First-principles data

Q: What does HSE06+D3 give for CH4N2Se [Pmc21, orthorhombic] (+1.8% shear strain between [100] and [001])?
A: The mean nearest-neighbor separation is 1.160 Å, the shortest H–neighbor distance in the first coordination shell is 1.012 Å and the largest H–ligand distance in the first coordination shell is 1.017 Å.

Task: estimate the r²SCAN result for Rh3Zn [Imm2, orthorhombic] (+1.5% biaxial strain in the (100) plane, other dimensions held).
Answer: mean nearest-neighbor separation 2.660 Å, shortest Zn–neighbor distance in the first coordination shell 2.657 Å and largest Zn–ligand distance in the first coordination shell 2.764 Å

Task: estimate the r²SCAN result for Sc3Sn [Pm-3m, cubic] (on the lattice of Ti3Sn).
Answer: mean nearest-neighbor separation 2.939 Å and average distance from the Sc site to its 12 nearest neighbors 2.939 Å

Q: What does r²SCAN give for Cu2SnSe2Te [Imm2] (on the lattice of Cu2SnS2Te)?
A: The mean nearest-neighbor separation is 2.393 Å and the average distance from the Se site to its 4 nearest neighbors is 2.380 Å.